orthorhombic Sn₃Se₂Te (Immm, no. 71) by HSE03 -> calculated gap between the highest occupied and lowest unoccupied levels 0.018 eV
rhombohedral TaTiC₂ (R3̄m, no. 166), neutral Ti vacancy, cell size N_atoms = 28 by r2SCAN -> N(E) within ~0.4 eV of E_F 0.210 states/eV per atom
orthorhombic NiZrSi₂ (Pmn2₁, no. 31), (100) slab, d_slab = 5.8 Å by PBEsol -> N(E) within ~0.2 eV of E_F 0.646 states/eV per atom
orthorhombic ordered Sn₀.₂₅Si₀.₂₅Ge₀.₅ (Pmn2₁, no. 31), neutral Ge-on-Si antisite, relative to the pure elements, supercell of 32 atoms by PBEsol -> E_f -0.06 eV